DFT results

- silver copper iron selenide (AgCuFe2Se4) (I-4): HSEsol volume per atom 22.2 Å^3/atom
- Ba3SrV2W2O12 (R-3): r²SCANh volume per atom 13.5 Å^3/atom
- Ca5CAs2 (P21/c): r2SCAN meta-GGA volume per atom 25.1 Å^3/atom
- Pd2C (R-3m): r2SCAN meta-GGA volume per atom 11.9 Å^3/atom
- BiInSe3 (P3), no spin: r²SCAN+rVV10 volume per atom 28.6 Å^3/atom
- calcium ruthenium selenide (CaRu2Se5) (P21/m): r2SCAN meta-GGA volume per atom 21.5 Å^3/atom
- Ba2RuO4(O2) (Pbcm): r2SCAN meta-GGA volume per atom 19.7 Å^3/atom
- cesium potassium cobalt hydride (CsKCoH3) (C2/m): r2SCAN meta-GGA volume per atom 28.2 Å^3/atom